First-principles data

Calculations on a C dangling bond (backed by three Si) with Al in place of the C near the interface of SiO2 on the polar faces of 4H-SiC (0.9 Å into the 4H-SiC from interface 2, the C face, (000-1), of 4H-SiC against SiO2) with HISS (remark: one site in one model; a metastable level in HSE06; includes a wider rearrangement of the stack; its depth differs with its charge; the same calculation in HSE06 missed its lab check) yield a transition level above valence band of 4H-SiC (+4/+3) of 1.01 eV and a transition level above valence band of 4H-SiC (+3/+2) of 0.89 eV.